Computed values

Q: What does SCAN give for MgSc2Zr (P4/mmm)?
A: The cell volume per atom is 23.6 Å3/atom.

Q: What does PBEsol give for Hf2Sn (I4/mmm)?
A: The average DOS within approximately ±0.2 eV of the Fermi level is 0.507 states/eV per atom, the average electron speed at the Fermi level is 3.368 10⁵ m/s, the G_Hill is 48.60 GPa, the isotropic Young's modulus in the Voigt–Reuss–Hill (VRH) scheme is 128.6 GPa, the second-order elastic constant C11 is 152.3 GPa and the second-order elastic constant C12 is 131.7 GPa.

Q: What does LAK give for Tl2YLaS4 (#10) (remark: doubtful: it includes the strain energy of another functional's geometry)?
A: The formation energy per atom is -1.82 eV atom⁻¹.

Q: What does r2SCAN give for SnSi3 (#187) (using the GeSi3 cell parameters)?
A: The mean NN distance is 2.324 Å and the mean bond length between the Sn site and its 4 nearest neighbours is 2.454 Å.

Task: estimate the r2SCAN result for CdAgCuGeS2Te2 (#5) (using the CuAgCdSiS2Te2 cell parameters) (remark: without LO-TO splitting).
Answer: ω_max(Γ) 329 cm^-1

Q: What does PBEsol give for AgCuGa2O4 (P-6m2)?
A: The bulk modulus B is 161 GPa.

Q: What does WC give for Cu2Lu2Sr2SeS5 (#8) (remark: doubtful: it includes the strain energy of another functional's geometry)?
A: The formation energy per atom is -1.79 eV atom⁻¹.

Q: What does HSE12s give for Nb6Cr (C2/m) (+0.5% uniaxial strain along [100])?
A: The computed bandgap energy is 0.00 eV.